DFT results

## Ni4 Ti3 Zn1 (R-3m)
r2SCAN meta-GGA results
ρa(300 K): 95 uOhm cm
ρc(300 K): 120 uOhm cm